We ran PBEsol+DMFT on Ta2W2Ti (I4mm) and found that its highest long-lived on-site d-electron moment in the paramagnetic (PM) phase is 0.189 μ_B, its max. instantaneous d moment is 1.611 μ_B and its quasiparticle mass enhancement is 1.050.
We ran PBEsol+DMFT on NiCN2 (P-6m2) and found that its highest long-lived on-site d-electron moment in the paramagnetic (PM) phase is 1.705 μ_B and its max. instantaneous d moment is 1.792 μ_B.
When BaSrNb2O6 (Fm-3m) is calculated with PBEsol+DMFT, the highest long-lived on-site d-electron moment in the paramagnetic (PM) phase is 0.178 μ_B, the max. instantaneous d moment is 1.490 μ_B and the quasiparticle mass enhancement is 1.227.
When HfMnGe (P-62m) is calculated with PBEsol+DMFT, the highest long-lived on-site d-electron moment in the paramagnetic (PM) phase is 2.305 μ_B and the max. instantaneous d moment is 2.875 μ_B.